## clean NiSi(010) surface (indexed in Pnma with b as the shortest axis), surface Ni atom (bonded to 4 Si, and to As of the adsorbate; 0.2 Å above the adsorbate-free surface's top heavy atom) beside intact adsorbed AsH3, coverage 0.89 per nm²
r2SCAN on r2SCAN+rVV10 geometries results
remark: the thin slab distorts; the surface is metastable, as it has a lower form; at best metastable, as a reacted form is lower
ground-state QTAIM charge of Ni: -0.45 e
final-state Bader charge of Ni, including the core-hole charge: -0.07 e

## pristine NiAl (110) facet, surface Ni atom (bonded to 5 Al and 4 Ni, and to Cl of the adsorbate; 0.2 Å below the adsorbate-free surface's top heavy atom; one of 2 alike) beside reacted ClF3 (split into Cl (on Al and Ni) and 3 × F (on Al)), coverage 1.08 per nm²
r2SCAN on r2SCAN+rVV10 geometries results
remark: other products may be lower
ground-state QTAIM charge of Ni: -1.19 e
final-state Bader charge of Ni, including the core-hole charge: -0.53 e
spread of the Ni 2p3/2 initial-state shifts across like atoms (highest minus lowest): 0.09 eV